DFT results

formula  symmetry  case  theory  remark  result
GaN(0001), with NH2 on three in four of the top Ga atoms and NH3 on the rest  -  band of the Ga-N stretch of NH2 bonded to Ga (mixed with the torsion of NH2 bonded to Ga; motion of the slab's own bonds; 10 modes per cell), 1.0 nm² cell  DFT-PBEsol  the slab has an unscreened polarization field  mean bond length ⟨r⟩ of the stretching bonds 1.923 Å
α-quartz SiO2  P3221  Ge on Si's site next to interstitial O, charge +2, C1 symmetry  PBEsol at r2SCAN's lattice  -  O–O bond length at the defect 1.235 Å
beta-Si$_3$N$_4$  P6$_3$/m, hexagonal  carbon–germanium defect pair ($\mathrm{C_{Si}}$–$\mathrm{Ge_{Si}}$), charge +1, C1 symmetry, local vibrational mode: the 2nd highest of 2  DFT (r2SCAN)  -  fraction of the mode's kinetic energy localized on the defect's C atom 0.63; modal KE fraction (N neighbour, 1.39 Å from defect C) 0.11; modal KE fraction (N neighbour, 1.40 Å from defect C) 0.10; modal KE fraction (N neighbour, 1.38 Å from defect C) 0.04; tilt of the defect C atom's oscillation direction away from the c-axis 7 °
gas-phase reaction BCl2(OiPr) → BCl2 + OiPr  -  -  a collision-limit estimate on ωB97M(2)//PBE0-D3(BJ)  not checked against measurements  log10 of the upper limit to the high-pressure-limit rate constant (s⁻¹) at 200 °C -44.6; log10 of the upper limit to the high-pressure-limit rate constant (s⁻¹) at 300 °C -33.4; log10 of the upper limit to the high-pressure-limit rate constant (s⁻¹) at 400 °C -25.5
LaNiSi  I41md  r2SCAN structure  LAK + Boltzmann transport with a constant mean free path  the same calculation in r2SCAN missed its lab check; a component's sign depends on the scattering that is assumed  low-field Hall coefficient R$_0$ for H ∥ a at T = 295 K 3.11 ×10⁻¹⁰ m³/C; weak-field ordinary Hall constant at 295 K for a c-axis field (positive if hole-like) -0.550 ×10⁻¹⁰ m³/C; orientationally averaged weak-field ordinary Hall coefficient at 295 K 1.89 ×10⁻¹⁰ m³/C
clean Ge(001)-2×1  -  reaction B (adatom) + Ge (top layer) → B (top layer) + Ge (adatom) (incorporation of an adatom), 2.56 nm² cell  RPBE//r2SCAN+rVV10  not checked against measurements; includes a rearrangement of the surface  incorporation energy ΔE (exothermic negative) -0.98 eV
otherwise H-covered Si(110)  -  reaction SiCl3* + H* → SiCl2* + HCl(g) (elimination from an adsorbed fragment; the group's Cl leaves with the other site's H, and its Si atom bonds to that site) at two bonded surface atoms (Si-SiCl3 and Si-H), 1.25 nm² cell  HSE06-D3(BJ)//r2SCAN+rVV10  its k-points omit Γ, so the gap may be too wide  theoretical electronic gap of the thin slab model with its surface states prior to the reaction step 2.50 eV; highest occupied level of the slab relative to the vacuum level before the reaction -5.88 eV; slab ε$_{LUMO}$ referenced to the vacuum level (before reaction) -3.38 eV; theoretical thin-slab band gap including surface states at the transition state 2.26 eV; theoretical post-reaction bandgap of the thin slab with surface states included and any volatile product desorbed 2.38 eV; vacuum-referenced highest occupied level of the reacted slab once any volatile product has desorbed -5.75 eV
loss of one F atom from adsorbed PF$_3$ to the surface, forming PF$_2$* and F*, on Si-terminated CoSi$_2$(111)  -  -  optB88-vdW//rev-vdW-DF2  not checked against measurements  reaction energy E$_{rxn}$, non-interacting separate adsorbates 0.05 eV
polar Pca2₁ HfO$_2$ with cation-site Sc and anion-site H fractions of 3.12% and 1.56% respectively  -  cell and ions relaxed to zero stress, single Hf$_{31}$ScO$_{63}$H SQS cell, single-domain state, 1 along the long axis, 3 along P measured from the fluorite phase  DFT-PBEsol  not checked against measurements  stiffness matrix element C11 389 GPa; stiffness matrix element C22 393 GPa; stiffness matrix element C33 387 GPa; stiffness matrix element C23 130 GPa; stiffness matrix element C13 118 GPa; stiffness matrix element C12 151 GPa
bare TiN(100)  -  reaction Ru(dmbd)(CO)3 → Ru(dmbd)(CO)2* + CO* (dissociative adsorption; dmbd = 2,3-dimethylbutadiene), 1.16 nm² cell  RPBE//r2SCAN+rVV10  r2SCAN+rVV10 missed its lab check on barriers; a further reaction gives a lower product  barrier for the reverse reaction 0.02 eV
orthorhombic HfO$_2$ (space group Pbca, antipolar)  -  polar-phase (001) in-plane lattice, ε$_∥$ = +1%, this phase in its lowest-energy epitaxial orientation  HSE06 on r2SCAN+rVV10 geometries  not checked against measurements  top of the occupied states relative to that of the polar orthorhombic Pca2_1 film, anion-aligned -0.13 eV; ΔE$_C$ relative to the polar Pca21 film (aligned at the anions) -0.24 eV
epitaxial Re strained to the in-plane lattice of Os(0001)  -  1-monolayer film  r2SCAN+rVV10  -  vacuum level relative to the Fermi level 5.34 eV; min. distance, first deposited layer to substrate osmium atoms 2.61 Å; Bader charge per atom in the first layer 0.09 e; absolute Hirshfeld spin moment per atom of the top layer 0.00 Bohr magnetons; d-band center (ε$_d$) of the topmost layer relative to E$_F$ -0.84 eV
elementary step CH$_3$CHCH$_2$* + * → CH$_3$CHCH* + H* on C54-TiSi$_2$(111) with Si termination  -  -  r2SCAN+rVV10//rev-vdW-DF2  the same calculation in rev-vdW-DF2 missed its lab check  reaction barrier measured from the adsorbed reactant 0.78 eV; E$_{TS}$ − E(gas-phase reactant) -0.07 eV
gas-phase reaction SnMe3(OtBu) → SnMe3 + OtBu  -  -  PBE0-D3(BJ)  -  interatomic distance from tin to the oxygen atom of the leaving ligand in the reactant 1.983 Å; sum of Wiberg-Mayer bond orders to the leaving ligand 0.70; relaxed force constant of the cleaved bond, before cleavage 289 N/m; net charge on the dissociating ligand in the undissociated reactant from Bader analysis -0.67 e; non-ZPE-corrected dissociation energy to fragments in their unrelaxed geometries 351 kJ/mol
interstitial C atom beneath the IrSi(011) surface with Si termination  -  axes b < a < c, 1.3 C atoms/nm², most stable site up to 2.15 Å deep  r2SCAN+rVV10 on rescaled rev-vdW-DF2 geometries  the same calculation in rev-vdW-DF2 missed its lab check on pure metals; a whole plane shifted sideways, so it may depend on the slab's size  absorption energy (μ_C = E(CH$_4$) − 2 E(H$_2$), gas-phase references, exothermic negative) 3.69 eV; ΔE relative to on-surface C 0.80 eV
the aqueous conversion of [Co(C2H2O2S)(H2O)4] (octahedral, quartet, ligand bound by 1 carboxyl O and 1 thiol S) to [Co(C2H2O2S)(H2O)5] (octahedral, quartet, ligand bound by 1 thiol S)  -  balanced by liquid water; ligand, in any protonation state: thioglycolate  PBE0-D3(BJ)/SMD//B3LYP-D4 with no outer waters  not checked against measurements  standard ΔG at 25 °C 29.9 kJ/mol